Calculated properties

PBEsol0 gives C$_{8}$H$_{10}$N$_{14}$O$_{4}$ [#2] (+2% equibiaxial strain in (001)) a calculated bandgap of 3.88 eV. LDA gives BaCdAsF [#129] (+1.5% strain along the [001] axis, no transverse cell relaxation) a calculated bandgap of 1.01 eV. LDA gives Ti2V2Si2C [Cm] (at 6 GPa) a calculated bandgap of 0.00 eV. PBEsol gives Y$_{6}$CSb$_{2}$S$_{3}$ [#12] a calculated bandgap of 0.00 eV. ωB97X gives Sr$_{2}$Sc$_{2}$O$_{5}$ [#55] (at 6 gigapascals) a calculated bandgap of 9.49 eV. DD-PBE0 gives Sr$_{5}$Bi$_{2}$OTe [#123] (at 1.5 gigapascals) a calculated bandgap of 1.17 eV. TASK gives CsNa2P [Fm-3m] a calculated bandgap of 2.47 eV. PBEsol gives LaAu6Si2 [P4/mmm] (+1.6% biaxial strain in the (001) plane, other dimensions held) a calculated bandgap of 0.00 eV. r²SCAN50 predicts that Hg5ZnSe5Te [P3] (+3% biaxial strain in the (0001) plane, other dimensions held) has a calculated bandgap of 2.29 eV. HSE06 predicts that Sc2GeO5 [C2/c] has a calculated bandgap of 6.18 eV. HSE06 gives ZnHg4S2Se3 [I-4m2] a calculated bandgap of 0.28 eV. r²SCANh gives Y$_{3}$TaSe$_{7}$ [#63] a calculated bandgap of 1.17 eV. HSE06+D3(BJ) gives C$_{12}$Cl$_{8}$N$_{4}$O$_{2}$ [#12] a calculated bandgap of 2.00 eV. r²SCAN0 gives MgBe$_{2}$Zn$_{2}$S$_{5}$ [#160] (-3% equibiaxial strain in (10$\bar{1}$0)) a calculated bandgap of 4.64 eV. TASK predicts that RuSe$_{4}$ [#12] has a calculated bandgap of 0.00 eV. SOGGA11 gives WSeTe [#8] a calculated bandgap of 0.00 eV. v2-sregTM gives titanium tritelluride (TiTe$_{3}$) [#11] a calculated bandgap of 0.00 eV. DD-r²SCANH gives C12H10Cl2ZnN2O4 [P-1] a calculated bandgap of 5.28 eV. SCAN gives Mg$_{2}$CdS$_{2}$Te [#156] a calculated bandgap of 0.00 eV. HISS predicts that PbZrN$_{2}$ [#166] (constrained to the CaZrN$_{2}$ lattice) has a calculated bandgap of 0.78 eV. PBEsol predicts that Ta4W2Mo3 [P-3m1] has a calculated bandgap of 0.00 eV. r²SCAN gives CdSn$_{2}$HgSe$_{4}$ [#10] a calculated bandgap of 0.00 eV. r²SCAN predicts that Sn$_{2}$Si$_{7}$C [#160] has a calculated bandgap of 0.00 eV. HSE06 gives W$_{2}$Ru$_{2}$Cu$_{3}$Ni [#47] a calculated bandgap of 0.00 eV. SCAN gives HfZr$_{2}$TiN$_{2}$ [#38] a calculated bandgap of 0.00 eV. r²SCAN+SOC predicts that Zr3Pt2NiGe3 [P3m1] (+1% biaxial strain in the (11-20) plane) has a calculated bandgap of 0.78 eV. LDA predicts that Zr$_{2}$S$_{2}$SeTe [#11] has a calculated bandgap of 0.00 eV. WC predicts that Hf$_{7}$AlC$_{2}$N$_{2}$ [#25] (+3% equibiaxial strain in (001)) has a calculated bandgap of 0.00 eV. HSE06 gives Cu$_{7}$Sn$_{3}$ [#12] (+3% strain along the [001] axis, no transverse cell relaxation) a calculated bandgap of 0.00 eV. PBEsol predicts that Hf$_{3}$ZrO$_{2}$ [#12] has a calculated bandgap of 0.00 eV. LDA predicts that C$_{2}$H$_{6}$N$_{4}$Se$_{2}$ [#14] (+1.5% equibiaxial strain in (001)) has a calculated bandgap of 1.25 eV. HSE06 gives chromium disulfide (CrS$_{2}$) [#205] a calculated bandgap of 0.00 eV.